Calculated properties

When tetragonal BaHf2O6Pb (P4/mmm, No. 123) ((001) plane strained biaxially by -1.6%) is calculated with DFT (PBE), the volume is 14.3 Å³/atom.